Simulation summary

At the r2SCAN+U level, VRbF3 (#221) shows a calculated electronic band gap of 3.3 eV.
At the HSE level, CdBi2O6 (#162) shows a calculated electronic band gap of 1.4 eV.
At the GGA-PBE level, SnPt5 (#164) shows a calculated electronic band gap of 0.0 eV.
At the HSE level, BiBeBa2N (#63) shows a calculated electronic band gap of 0.5 eV.
According to r²SCAN, Ba2H3PO4(HPO3)2 (P1) has a calculated electronic band gap of 6.2 eV.
At the r2SCAN+rVV10 level, Au2RbBr7 (#5) shows a calculated electronic band gap of 1.2 eV.
At the r²SCAN level, Tc3HfB2 (#191) shows a calculated electronic band gap of 0.0 eV.
At the r2SCAN+rVV10 level, KCu3Te3 (Immm) shows a calculated electronic band gap of 0.0 eV.